Simulation summary

intermetallic NbRuCo$_{4}$ [F-43m] was studied in vdW-DF-C09, where its density of electronic states g(E) within roughly 0.4 eV on either side of the Fermi level equals 1.439 states/eV per atom, its spin polarisation in the vicinity of the Fermi level equals -35.69 % and its largest on-site spin moment equals 1.260 μB.
ZrTi2Nb2N5 [I4mm] was studied in HSE06, where its density of electronic states g(E) within roughly 0.4 eV on either side of the Fermi level equals 0.320 states/eV per atom.
Within optB88-vdW, intermetallic Zr$_{10}$Ga$_{3}$Bi$_{3}$ [P-62m] is found to have a density of electronic states g(E) within roughly 0.4 eV on either side of the Fermi level of 0.667 states/eV per atom.
Within LDA, Hg substituting for Ag (site 3 of 4) in Ag2F5 [P-1] (1 in 8) is found to have a density of electronic states g(E) within roughly 0.4 eV on either side of the Fermi level of 0.279 states/eV per atom.
Within LDA, Au substituting for Ni in ScNi2Al3 [P63/mmc] (1 in 16) is found to have a density of electronic states g(E) within roughly 0.4 eV on either side of the Fermi level of 0.447 states/eV per atom.
A cadmium substitutional on bismuth ($\mathrm{Cd_{Bi}}$) in anti-ThCr2Si2-type La$_{2}$BiO$_{2}$ (1 out of 5) was studied in HSE12s, where its density of electronic states g(E) within roughly 0.4 eV on either side of the Fermi level equals 0.194 states/eV per atom.
Within r2SCAN+SOC, intermetallic YRhPt$_{2}$ [P4/mmm] is found to have a density of electronic states g(E) within roughly 0.4 eV on either side of the Fermi level of 0.815 states/eV per atom.
Au substituting for Ag (next to 8 Ag and 4 Sn) in Ag5Sn2 [P-1] (1 in 20) was studied in r2SCAN+SOC, where its density of electronic states g(E) within roughly 0.4 eV on either side of the Fermi level equals 0.296 states/eV per atom.